First-principles data

Within HSE06 on r2SCAN geometries, Zn2SnO4 (P4122) with W on 25% of the Sn sites (3.1×10²¹ cm⁻³) (periodic array of neutral dopants, at the undoped r2SCAN lattice, no spin-orbit coupling) (remark: not checked against measurements) is found to have a mean position of the minority-spin W d resonance in the conduction band with respect to the valence band top of 6.07 eV, an E − E$_V$ at the bottom of the minority-spin W d conduction-band level of 5.51 eV, a top of the minority-spin W d-derived conduction-band states, measured from the valence band maximum of 6.77 eV, a degree of filling of the minority-spin tungsten d impurity level lying in the conduction band of 0.0 % and a W-projected weight of the minority-spin W d level within the conduction band of 65 %.